TiOBr (space group Pmmn), sheet, 1 layer by r²SCAN+D3(BJ) => density of states within about 0.2 eV of the Fermi energy 0.522 states/eV per atom
Au-Sn compound AuSn₂ (space group I4/mmm), (001) facet, 19.4 Å slab by DFT (LDA) => density of states within about 0.2 eV of the Fermi energy 0.377 states/eV per atom
yttrium nickel silicide (YNiSi₃) (space group Cmmm), (100) facet, 7.8 Å slab by DFT (PBEsol) => density of states within about 0.2 eV of the Fermi energy 0.462 states/eV per atom
Pt2Mo-type VNi₂ by DFT (PBEsol) => density of states within about 0.2 eV of the Fermi energy 0.808 states/eV per atom, average band velocity magnitude at EF 3.650 10⁵ m/s
TiSi (titanium monosilicide) (space group Cmmm), (010) facet, 22.7 Å slab by DFT (PBE) => density of states within about 0.2 eV of the Fermi energy 0.607 states/eV per atom
scandium vanadium carbide (ScVC₂) (space group R3̄m) by DFT (PBE) => density of states within about 0.2 eV of the Fermi energy 0.219 states/eV per atom, average band velocity magnitude at EF 4.064 10⁵ m/s
Zr-Al compound Zr₃Al, (111) surface slab, ca. 8 Å thick, outermost aluminum exchanged for thallium by DFT (r2SCAN) => density of states within about 0.2 eV of the Fermi energy 1.581 states/eV per atom
HfZrTiN3 (space group Imm2), (010) surface, 4.5 Å film by DFT (PBE) (remark: doubtful) => density of states within about 0.2 eV of the Fermi energy 0.509 states/eV per atom
Cu2SeTe (space group Pmm2), sheet, 3 layers by DFT (LDA) => density of states within about 0.2 eV of the Fermi energy 0.421 states/eV per atom
ZrNbCN (space group R3m), (112̄0) facet, 8.0 Å slab by DFT (PBEsol) (remark: doubtful) => density of states within about 0.2 eV of the Fermi energy 0.403 states/eV per atom
Hf-Ni compound HfNi₃ (space group P6₃/mmc) by DFT (r2SCAN) => density of states within about 0.2 eV of the Fermi energy 0.237 states/eV per atom
Na-Hf-Ga compound NaHfGa₈ (space group C2/m), (010) facet, 4.5 Å slab by DFT (PBEsol) => density of states within about 0.2 eV of the Fermi energy 0.451 states/eV per atom
Co-Cu compound Co₃Cu₂ (space group Immm) by DFT (LDA) => density of states within about 0.2 eV of the Fermi energy 1.067 states/eV per atom, spin polarisation of the electronic states near the Fermi level -65.39 %, max. atomic spin moment ms 1.456 Bohr magnetons
Al2Cd (space group I4/mmm), (100) surface, 6.1 Å film by DFT (PBEsol) => density of states within about 0.2 eV of the Fermi energy 0.466 states/eV per atom
D022 niobium trialuminide, (100) facet, 5.8 Å slab by rVV10+SOC => density of states within about 0.2 eV of the Fermi energy 0.693 states/eV per atom
Co, (110) film, about 9 Å thick, with Pd for the outermost Co by DFT (PBEsol) => density of states within about 0.2 eV of the Fermi energy 1.101 states/eV per atom, spin polarisation of the electronic states near the Fermi level -66.62 %, max. atomic spin moment ms 1.779 Bohr magnetons